Simulation summary

water attack on the SiN_x model cluster Si(NH2)3-NH2 in the aqueous phase with rupture of the Si–N bond, alt. to lowest path found, associative mechanism, pure H₂O, 6 additional explicit H₂O by r2SCAN-D4/SMD//B3LYP-D4 (remark: this method missed its lab check; ωB97M-V's Si-N barriers are far below those from measured etch rates) -> Gibbs free energy barrier at 25 °C (largest rise from the reactants or any preceding minimum) 60.3 kJ/mol
breaking of the Si-O bond in a cluster model of SiO2, Si(OH)3-OSi(OH)2F, on reaction with H3PO4 in the aqueous phase, associative pathway, 3 additional explicit waters, etchant concentration 1 mol/L by ωB97M-V/C-PCM//B3LYP-D4 (remark: this method missed its lab check) -> Gibbs free energy barrier at 25 °C (largest rise from the reactants or any preceding minimum) 74.5 kJ/mol, log₁₀(k_TST/s⁻¹) per bond (25 °C, [etchant] = 1 M) -0.3
reaction of Si(NH2)2(OH)-NH2 (Si3N4 cluster model) with two HF in water to break the Si–N bond, associative reaction path, 1 M etchant as a preformed complex, 3 added explicit waters by ωB97M-V/SMD//B3LYP-D4 (remark: this method missed its lab check; ωB97M-V's Si-N barriers are far below those from measured etch rates) -> Gibbs free energy barrier at 25 °C (largest rise from the reactants or any preceding minimum) 47.6 kJ/mol, log10 of the reaction rate per bond in 1/s from the Eyring equation at 25 °C with the preassociated etchant complex at 1 M 4.5
the aqueous cleavage of the Ge-N bond of GeF3-NHGe(OH)3 (a cluster model of the oxidised surface of a nitride of Ge) by water, 3 further explicit waters, in pure water, an alternative to the lowest path found, associative path by LC-ωPBE-D3(BJ)/SMD//B3LYP-D4 (remark: this method missed its lab check; rough, as a constrained structure stands in for a saddle) -> Gibbs free energy barrier at 25 °C (largest rise from the reactants or any preceding minimum) 44.3 kJ/mol
the aqueous cleavage of the Si-N bond of Si(OH)3-NHSiH3 (a cluster model of silicon nitride) by HF2⁻, no further explicit waters, etchant at 1 mol/L, associative path by r2SCAN-D4/SMD//B3LYP-D4 (remark: this method missed its lab check; with so few waters the barrier may be far off; ωB97M-V's Si-N barriers are far below those from measured etch rates) -> Gibbs free energy barrier at 25 °C (largest rise from the reactants or any preceding minimum) 41.3 kJ/mol, log₁₀(k_TST/s⁻¹) per bond (25 °C, [etchant] = 1 M) 5.6
the aqueous cleavage of the Si-C bond of Si(OSiH3)2(OH)-CH3 (a cluster model of a low-k organosilicate) by F⁻ with NH4⁺, 3 further explicit waters, etchant at 1 mol/L, its parts already together, an alternative to the lowest path found, associative path by ωB97M-V/C-PCM//B3LYP-D4 (remark: this method missed its lab check) -> Gibbs free energy barrier at 25 °C (largest rise from the reactants or any preceding minimum) 174.9 kJ/mol
HF-induced Si–H bond breaking in the silicon model cluster SiH(SiH3)(OH)–H in water, associative pathway, 3 additional explicit waters, etchant concentration 1 mol/L by r2SCAN-D4/SMD//B3LYP-D4 (remark: this method missed its lab check) -> Gibbs free energy barrier at 25 °C (largest rise from the reactants or any preceding minimum) 47.6 kJ/mol, log₁₀(k_TST/s⁻¹) per bond (25 °C, [etchant] = 1 M) 4.5
aqueous oxidation of the Si-Si bond of SiH(OSiH3)2-SiH3 (a cluster model of silicon's native oxide) by peracetic acid with HF, +3 explicit H2O, [preassociated etchant] = 1 M, stepwise oxidation by ωB97M-V/C-PCM//B3LYP-D4 (remark: this method missed its lab check) -> Gibbs free energy barrier at 25 °C (largest rise from the reactants or any preceding minimum) 101.7 kJ/mol, log10 of the reaction rate per bond in 1/s from the Eyring equation at 25 °C with the preassociated etchant complex at 1 M -5.0